## K<sub>6</sub>ZnTe<sub>4</sub> (potassium zinc telluride) (P6<sub>3</sub>mc)
PBE+D3(BJ) results
harmonic mean of the directional hole effective masses: 0.774 m_0